Calculated properties

crystal  space group  case  functional  remark  result
TiMn2S6  C2/m  at 2 GPa  LDA  -  average DOS within approximately ±0.2 eV of the Fermi level 0.417 states/eV per atom; spin polarization P close to the Fermi level -23.73 %; highest spin moment of any atom 2.548 μB
Y₄AlBi₅  I4/m  on the lattice of Y4AlSb5  HSE06  -  average DOS within approximately ±0.2 eV of the Fermi level 0.255 states/eV per atom
In₂AlP₃  C2/m  +1.5% biaxial strain in the (001) plane  HSE06  -  average DOS within approximately ±0.2 eV of the Fermi level 0.256 states/eV per atom
TaMoN  P4/nmm  at 1.5 GPa  SCAN  -  average DOS within approximately ±0.2 eV of the Fermi level 0.259 states/eV per atom
Nb₅Ni₃  P4/mmm  -  HLE17  -  average DOS within approximately ±0.2 eV of the Fermi level 0.907 states/eV per atom
Ce₂AsCl₂I  P4mm  +3% uniaxial strain along [001], other dimensions held  LAK  -  average DOS within approximately ±0.2 eV of the Fermi level 2.114 states/eV per atom; spin polarization P close to the Fermi level 99.04 %; highest spin moment of any atom 1.111 μB
ZrIrAl  P6̄2m  -  HSE06  -  average DOS within approximately ±0.2 eV of the Fermi level 0.444 states/eV per atom
TiNb₂Cu  P4mm  -  r2SCAN  -  average DOS within approximately ±0.2 eV of the Fermi level 0.896 states/eV per atom; average Fermi velocity 3.569 10⁵ m/s
FeIr₂Rh  I4̄m2  -  PBEsol  -  average DOS within approximately ±0.2 eV of the Fermi level 1.079 states/eV per atom; average Fermi velocity 3.570 10⁵ m/s; spin polarization P close to the Fermi level 3.45 %; highest spin moment of any atom 2.490 μB; orbital contribution to the magnetic moment of the most magnetic element 0.105 μB
Ni₃Zn₃Ga₂  Pmmm  -  PBEsol+SOC  -  average DOS within approximately ±0.2 eV of the Fermi level 0.450 states/eV per atom
ZrRuCoGa  F-43m  -  r2SCAN  -  average DOS within approximately ±0.2 eV of the Fermi level 0.100 states/eV per atom; Voigt–Reuss–Hill shear modulus 96.81 GPa; modulus of elasticity (Hill average) 249.5 GPa; Poisson's ratio (Hill) 0.288; longitudinal acoustic velocity (polycrystalline average) 5.949 km s⁻¹; shear sound speed (polycrystalline) 3.244 km s⁻¹
MgRhCuZn  Pmmm  -  LDA  -  average DOS within approximately ±0.2 eV of the Fermi level 0.275 states/eV per atom; average Fermi velocity 6.547 10⁵ m/s
LiAgVF₆  P312  on the lattice of NaLiVF6  PBEsol  -  average DOS within approximately ±0.2 eV of the Fermi level 0.690 states/eV per atom; spin polarization P close to the Fermi level 100 %; highest spin moment of any atom 1.042 μB
Mo2TaNbAs6  Cm  at 6 GPa  r2SCAN  -  average DOS within approximately ±0.2 eV of the Fermi level 0.416 states/eV per atom
BaSrNiSbO₆  F4̄3m  -  PBEsol  doubtful: the average over energy may be far from the value at the Fermi level itself, and can even change the other way  average DOS within approximately ±0.2 eV of the Fermi level 0.179 states/eV per atom
Ti₃Te₄  R3̄m  -  rev-vdW-DF2  -  average DOS within approximately ±0.2 eV of the Fermi level 1.185 states/eV per atom; spin polarization P close to the Fermi level 51.18 %; highest spin moment of any atom 0.894 μB